compound & space group & case & functional & remark & result & experiment \\
\hline
Zn2GaPN4 & #121 & - & DFT-HSE06 & - & calculated Eg^dir 3.77 eV; calculated band gap with SOC 3.27 eV; theoretical density 5.64 g/cc; formation energy ΔEcp relative to the most competing phases 60 meV per atom & - \\
Sb2TeO8 & #14 & - & DFT-HSE06 & - & calculated Eg^dir 2.46 eV & - \\
hexagonal Ga2S3 & - & - & DFT-r2SCAN & - & calculated Eg^dir 2.31 eV & Ga2S3 (Cc): band gap 3.2 eV \\
Rb2TlGaTe4 & #121 & - & DFT-HSE06 & - & calculated Eg^dir 1.50 eV; calculated band gap with SOC 0.93 eV & - \\
ordered Mg0.5Cd0.5Cl2 & #166 & - & HSE06+D3 & - & calculated Eg^dir 5.55 eV; theoretical density 3.36 g/cc; formation energy ΔEcp relative to the most competing phases 12 meV per atom & - \\
Y7ScO12 & #148 & - & DFT-HSE06 & - & calculated Eg^dir 5.93 eV; calculated band gap with SOC 5.91 eV; theoretical density 4.95 g/cc; formation energy ΔEcp relative to the most competing phases 3 meV per atom & - \\
FeSeS & #61 & - & DFT-HSE06 & - & calculated Eg^dir 2.04 eV & - \\
RbGeI3 & #160 & - & DFT-HSE06 & - & calculated Eg^dir 3.95 eV & - \\
K2TaSbO6 & Fm-3m & - & DFT-HSE06 & - & calculated Eg^dir 4.54 eV; theoretical density 6.34 g/cc; formation energy ΔEcp relative to the most competing phases 28 meV per atom & - \\
AgGaSi2As2P2 & #5 & - & DFT-HSE06 & - & calculated Eg^dir 1.26 eV; calculated band gap with SOC 1.20 eV & - \\
Cr5O12 & #60 & - & r²SCAN+U & - & calculated Eg^dir 1.89 eV & - \\
Pt2SnSb2Te & #4 & - & DFT-HSE06 & - & calculated Eg^dir 0.31 eV & - \\
Zn3Zr2TiN6 & #157 & - & r²SCANh & - & calculated Eg^dir 3.13 eV; calculated band gap with SOC 2.76 eV; theoretical density 6.03 g/cc; formation energy ΔEcp relative to the most competing phases 25 meV per atom & - \\
ordered BeGe0.5Si0.5N2 & #82 & - & DFT-HSE06 & - & calculated Eg^dir 4.83 eV & - \\
Pb4Lu2O7 & #4 & - & DFT-HSE06 & - & calculated Eg^dir 3.10 eV; calculated band gap with SOC 3.02 eV & - \\
GeTe2 & #33 & no spin & r²SCAN+rVV10 & - & calculated Eg^dir 0.68 eV & - \\
beta-SO3 & P21/c & - & DFT-HSE06 & - & calculated Eg^dir 7.18 eV & - \\
CaNi2(VO)2(PO4)4 & #26 & - & r²SCAN+U & - & calculated Eg^dir 1.24 eV & - \\
BeB2CN4 & I-42m & - & DFT-HSE06 & - & calculated Eg^dir 5.59 eV; theoretical density 3.47 g/cc & - \\
Sc2PtAuSnSb & #25 & - & DFT-HSE06 & - & calculated Eg^dir 0.49 eV; theoretical density 9.13 g/cc & - \\
LiSm9Ir4O24 & #80 & - & DFT-HSE06 & 4f levels left out & calculated Eg^dir 1.70 eV & - \\
KP3 & #1 & - & DFT-HSE06 & - & calculated Eg^dir 2.69 eV & - \\
NiTe2O5 & #62 & - & r²SCAN+U & - & calculated Eg^dir 3.10 eV & - \\
LiCuB3N3I2 & #3 & - & DFT-HSE06 & - & calculated Eg^dir 4.10 eV; calculated band gap with SOC 3.89 eV & - \\